| Compound | Space group | Method | Result |
|---|---|---|---|
| C10H14Cu2N4O8 | P-1, No. 2 | r2SCAN+rVV10 | number of electrons in occupied 2p states per N atom 3.3; occupied N 2p band center relative to the valence band maximum -5.73 eV; number of electrons in occupied 1s states per H atom 0.5; occupied H 1s band center relative to the valence band maximum -6.84 eV |
| Ni5Ge | Cmme | r²SCAN | magnetic moment 0.00 Bohr magnetons per atom |
| Tl2PbUBr8 | P-1 | HSE06 | computed minimum direct band gap 2.68 eV |
| Y2NiCoO6 | R-3 | r2SCAN+U | elastic constant C11 306 GPa; elastic constant C12 169 GPa; elastic constant C13 106 GPa; elastic constant C33 272 GPa; elastic constant C44 54.2 GPa; elastic constant C14 -13.0 GPa |
| CuZnGa | F-43m, No. 216 | r²SCAN | avg. Bader vol. (Cu) 14.9 Å³; avg. Bader vol. (Zn) 14.8 Å³; avg. Bader vol. (Ga) 16.8 Å³ |
| Nb2VPd9 | P4/mmm | r²SCAN | formation energy -0.35 eV/atom |
| NbAsSe5 | P21/m, No. 11 | r2SCAN+rVV10 | product of resistivity and electron mean free path along the least favourable axis 221 ×10⁻¹⁶ Ω m² |
| BaSb | Pbca, No. 61 | r2SCAN+rVV10 | hull distance 57 meV per atom; cohesive energy 3.68 eV/atom; volumetric mass density 5.17 g/cm3; ΔH_f (incl. SOC) -1.169 eV/atom |
| Sc7Bi | Fm-3m, No. 225 | r²SCAN | mean atomic volume 24.6 Å3/atom |
| NiRhGe2 | Pmc21, No. 26 | r²SCAN | ε_2^inter(0.5 eV) 25; ε_2^inter(0.75 eV) 18; ε_2^inter(1 eV) 22; ε_2^inter(1.25 eV) 25; ε_2^inter(1.5 eV) 26; ε_2^inter(2 eV) 22 |
| Ba2Ag4Zn3Al | P-4m2, No. 115 | r²SCAN | shortest Ag–Al distance 2.68 Å; shortest Ag–Zn distance 2.68 Å; shortest Ba–Ag distance 3.50 Å |
| Ca2NiIn2 | C2/m | r²SCAN | unscreened plasma frequency 3.66 eV; RMS Fermi velocity 4.61 ×10⁵ m/s; interconnect figure of merit ρλ 18.7 ×10⁻¹⁶ Ω m²; ħω_p,min 2.42 eV; maximum plasma energy ħω_p 4.97 eV; resistivity–mean free path product along the best axis 11.1 ×10⁻¹⁶ Ω m² |
| PbMgTeO6 | P-31c | r²SCAN | EFG V_zz (Te) 1.71 ×10²¹ V/m²; quadrupole asymmetry parameter for tellurium 0.00; EFG V_zz (O) 13.2 ×10²¹ V/m²; quadrupole asymmetry parameter for oxygen 0.75; magnitude of C_Q(O) 8.16 MHz; highest zero-field quadrupole resonance frequency of the O nuclei 2.25 MHz |
| ScCoGe | P-62m, No. 189 | r²SCAN | EFG V_zz (Sc) -0.92 ×10²¹ V/m²; quadrupole asymmetry parameter for scandium 0.42; magnitude of C_Q(Sc) 4.89 MHz; highest zero-field quadrupole resonance frequency of the Sc nuclei 1.03 MHz; EFG V_zz (Co) -5.55 ×10²¹ V/m²; quadrupole asymmetry parameter for cobalt 0.78 |
| C9H5N3S | P-1, No. 2 | r2SCAN+rVV10 | avg. Bader vol. (C) 9.8 Å³; avg. Bader vol. (H) 6.3 Å³; avg. Bader vol. (N) 15.0 Å³; avg. Bader vol. (S) 25.8 Å³ |
| CdBeSe2 | Pna21, No. 33 | r²SCAN | splitting of the top two valence bands 0.00 eV |
| CaPdF4 | I-4m2, No. 119 | r2SCAN shifted to the HSE06 gap | static index of refraction (electronic only) 1.62; high-frequency dielectric constant 2.63; index of refraction n for 589 nm light 1.64; Δn (long-wavelength limit) 0.131; birefringence at a wavelength of 589 nm 0.139; Abbe number 37 |
| CsInO2 | Pna21, No. 33 | r²SCAN | EFG V_zz (Cs) -5.20 ×10²¹ V/m²; quadrupole asymmetry parameter for cesium 0.62; magnitude of C_Q(Cs) 0.431 MHz; highest zero-field quadrupole resonance frequency of the Cs nuclei 0.089 MHz; EFG V_zz (In) -4.01 ×10²¹ V/m²; quadrupole asymmetry parameter for indium 0.17 |
| CsRbCdPb | P21/m, No. 11 | r²SCAN | hull distance 0.0 meV per atom; cohesive energy 1.60 eV/atom; volumetric mass density 4.91 g/cm3; ΔH_f (incl. SOC) -0.289 eV/atom |
| C16H12N8S2 | P-1, No. 2 | r2SCAN+rVV10 | effective mass of electrons at an angle of 11° to the normal of the (100) plane 5.9 m_0; effective mass of electrons at an angle of 11° to the crystallographic b axis 14 m_0; electron effective mass at 6° from c* 49 m_0 |
| Na2MnU2(C2O4)6·4H2O | P-1, No. 2 | r2SCAN+U | hole effective mass m_h* at 10° from [010] 7.3 m_0; hole effective mass at 10° from the a* axis 43 m_0 |
| BaAu6Al2Sn2 | P-1, No. 2 | r²SCAN | shortest Au–Al distance 2.49 Å; shortest Au–Sn distance 2.77 Å; shortest Ba–Au distance 3.41 Å |
| Li3Nb4VO12 | P1, No. 1 | HSE06 | magnitude of the largest V magnetic moment within atomic spheres 2.02 μB; magnitude of the largest Nb magnetic moment within atomic spheres 0.15 μB |
| Y2CuIn3 | Cm, No. 8 | r²SCAN | formation energy -0.52 eV/atom |